{"formula": "Ca₃RuO₆", "sg": "R3̄, No. 148", "case": "nitrogen atom occupying an oxygen lattice site (N_O) (site 2 of 2), 1 of 24 replaced", "xc": "r2SCAN+rVV10", "total magnetic moment per cell [μ_B]": 7, "largest local magnetic moment (spin contribution) [μ_B]": 1.324}
{"formula": "TaNbC", "sg": "P3m1", "case": "neutral C vacancy, 27-atom cell", "xc": "GGA-PBEsol", "density of states within about 0.4 eV of the Fermi energy [states/eV per atom]": 0.496}